Relaxed structures from a DFT study of InMe3 adsorbed on bare tetragonal SrTiO3(001), SrO-ended

They can include metastable forms and reference structures, such as a clean host or a free molecule. Learned potentials proposed many of the starting structures, and made any amorphous part.

A slab (C3H9InO56Sr24Ti16), relaxed in r2SCAN+rVV10 with the first 40 atoms held:
109
Lattice="11.0046 0 0 0 11.0046 0 0 0 29" pbc="T T F"
O 5.495 0.001 5
O 10.998 0.001 5
O 2.754 2.752 5
O 8.257 2.752 5
O 5.495 5.503 5
O 10.998 5.503 5
O 2.754 8.255 5
O 8.257 8.255 5
Sr 2.751 0.003 5.193
Sr 8.253 0.003 5.193
Sr 5.499 2.754 5.193
Sr 11.001 2.754 5.193
Sr 2.751 5.505 5.193
Sr 8.253 5.505 5.193
Sr 5.499 8.256 5.193
Sr 11.001 8.256 5.193
Ti 5.501 0.002 6.918
Ti 11.003 0.002 6.918
Ti 2.749 2.753 6.918
Ti 8.252 2.753 6.918
Ti 5.501 5.505 6.918
Ti 11.003 5.505 6.918
Ti 2.749 8.256 6.918
Ti 8.252 8.256 6.918
O 4.061 1.313 6.957
O 9.564 1.313 6.957
O 1.31 1.441 6.95
O 6.812 1.441 6.95
O 4.188 4.064 6.958
O 9.69 4.064 6.958
O 1.437 4.192 6.951
O 6.939 4.192 6.951
O 4.061 6.816 6.957
O 9.564 6.816 6.957
O 1.31 6.943 6.95
O 6.812 6.943 6.95
O 4.188 9.567 6.958
O 9.69 9.567 6.958
O 1.437 9.694 6.951
O 6.939 9.694 6.951
Sr 2.782 0.004 8.922
O 5.511 0.004 8.909
Sr 8.217 0 8.925
O 2.725 2.734 8.916
O 8.258 2.735 8.915
Sr 5.504 2.755 8.92
Sr 10.999 2.787 8.926
O 0.011 5.505 8.912
Sr 2.749 5.507 8.92
O 5.51 5.506 8.905
Sr 8.251 5.503 8.921
Sr -0.001 8.22 8.926
O 2.725 8.262 8.915
Sr 5.503 8.254 8.92
O 8.256 8.262 8.914
O 0.01 0.005 8.955
O 4.058 4.197 10.846
Ti 11 11.001 10.847
Ti 5.499 0 10.921
O 1.432 1.299 10.945
O 6.941 1.311 10.89
O 4.189 1.44 10.864
O 9.704 1.434 10.919
Ti 2.753 2.754 10.92
Ti 8.253 2.753 10.928
O 1.304 4.054 10.885
O 6.809 4.06 10.865
O 9.563 4.191 10.861
Ti 5.502 5.502 10.903
Ti 11.003 5.499 10.928
O 1.442 6.81 10.894
O 6.944 6.809 10.87
O 4.195 6.946 10.855
O 9.694 6.94 10.873
Ti 8.252 8.25 10.925
Ti 2.754 8.251 10.923
O 1.3 9.57 10.928
O 6.809 9.562 10.879
O 4.055 9.7 10.856
O 9.569 9.7 10.897
Sr 0.006 2.767 12.687
Sr 5.497 2.761 12.652
Sr 2.769 5.499 12.657
Sr 8.248 5.498 12.652
Sr 5.498 8.244 12.651
Sr 10.999 8.227 12.681
Sr 2.778 10.997 12.667
Sr 8.225 10.999 12.674
O 2.808 2.789 12.819
O 8.245 2.794 12.825
O 5.489 5.498 12.818
O 10.989 5.486 12.829
O 2.808 8.245 12.823
O 8.243 8.234 12.824
O 5.471 10.997 12.822
O 10.972 10.986 12.934
H 1.839 1.96 14.835
H 1.408 8.532 15.022
H 8.309 1.2 15.117
In 10.852 10.919 15.068
H 8.045 10.443 15.342
H 10.72 8.114 15.437
C 8.715 0.28 15.556
C 1.174 1.59 15.626
C 0.51 8.86 15.559
H 0.582 2.44 15.981
H 1.812 1.288 16.461
H 8.678 0.42 16.639
H 0.763 8.849 16.622

A slab (C3H9InO56Sr24Ti16), relaxed in r2SCAN+rVV10 with the first 40 atoms held:
109
Lattice="11.0046 0 0 0 11.0046 0 0 0 29" pbc="T T F"
O 5.495 0.001 5
O 10.998 0.001 5
O 2.754 2.752 5
O 8.257 2.752 5
O 5.495 5.503 5
O 10.998 5.503 5
O 2.754 8.255 5
O 8.257 8.255 5
Sr 2.751 0.003 5.193
Sr 8.253 0.003 5.193
Sr 5.499 2.754 5.193
Sr 11.001 2.754 5.193
Sr 2.751 5.505 5.193
Sr 8.253 5.505 5.193
Sr 5.499 8.256 5.193
Sr 11.001 8.256 5.193
Ti 5.501 0.002 6.918
Ti 11.003 0.002 6.918
Ti 2.749 2.753 6.918
Ti 8.252 2.753 6.918
Ti 5.501 5.505 6.918
Ti 11.003 5.505 6.918
Ti 2.749 8.256 6.918
Ti 8.252 8.256 6.918
O 4.061 1.313 6.957
O 9.564 1.313 6.957
O 1.31 1.441 6.95
O 6.812 1.441 6.95
O 4.188 4.064 6.958
O 9.69 4.064 6.958
O 1.437 4.192 6.951
O 6.939 4.192 6.951
O 4.061 6.816 6.957
O 9.564 6.816 6.957
O 1.31 6.943 6.95
O 6.812 6.943 6.95
O 4.188 9.567 6.958
O 9.69 9.567 6.958
O 1.437 9.694 6.951
O 6.939 9.694 6.951
Sr 2.78 0.004 8.921
O 5.511 0.002 8.908
Sr 8.217 0 8.924
O 2.723 2.739 8.916
O 8.257 2.74 8.914
Sr 5.503 2.755 8.92
Sr 11 2.788 8.927
O 0.011 5.505 8.914
Sr 2.749 5.504 8.921
O 5.51 5.504 8.905
Sr 8.25 5.503 8.921
Sr -0.001 8.22 8.927
O 2.722 8.265 8.916
Sr 5.504 8.252 8.92
O 8.255 8.265 8.914
O 0.011 0.002 8.954
Ti 10.996 11.003 10.847
Ti 5.497 -0.001 10.918
O 1.429 1.302 10.94
O 6.937 1.314 10.884
O 4.186 1.44 10.857
O 9.7 1.437 10.907
Ti 2.751 2.753 10.923
Ti 8.251 2.753 10.926
O 1.306 4.059 10.894
O 6.808 4.062 10.868
O 4.057 4.198 10.851
O 9.561 4.195 10.867
Ti 5.5 5.502 10.905
Ti 11.002 5.501 10.931
O 1.441 6.814 10.895
O 6.944 6.811 10.869
O 4.195 6.947 10.851
O 9.696 6.946 10.871
Ti 8.252 8.249 10.925
Ti 2.752 8.25 10.922
O 1.298 9.573 10.939
O 6.809 9.565 10.883
O 4.053 9.701 10.856
O 9.568 9.703 10.9
Sr 5.495 2.755 12.65
Sr 11.003 2.768 12.688
Sr 2.768 5.499 12.658
Sr 8.245 5.499 12.653
Sr 5.496 8.243 12.651
Sr 10.999 8.231 12.688
Sr 2.779 10.997 12.659
Sr 8.217 11.001 12.669
O 5.466 0.001 12.82
O 2.813 2.775 12.821
O 8.243 2.784 12.824
O 5.488 5.505 12.819
O 10.986 5.502 12.832
O 2.815 8.239 12.822
O 8.245 8.229 12.824
O 10.96 11.002 12.933
H 1.636 2.192 14.929
H 1.603 8.783 14.945
In 10.814 11.002 15.066
H 8.12 0.932 15.219
H 8.093 10.141 15.245
C 8.645 0.031 15.557
C 0.793 1.915 15.574
H 0.066 2.738 15.574
H 0.013 8.251 15.556
C 0.751 9.064 15.575
H 8.594 0.047 16.648
H 1.178 1.861 16.594
H 1.117 9.105 16.603

The free adsorbate (C3H9In), relaxed in r2SCAN+rVV10:
13
C3H9In
In -0.017 0.001 -0.026
C -2.185 0.005 0.01
H -2.587 0.901 -0.463
H -2.526 -0.008 1.047
H -2.59 -0.876 -0.487
C 1.079 -1.872 -0.015
H 0.431 -2.721 -0.228
H 1.533 -2.023 0.967
H 1.886 -1.848 -0.748
C 1.089 1.867 -0.022
H 1.88 1.844 -0.773
H 0.442 2.722 -0.214
H 1.565 2.007 0.951
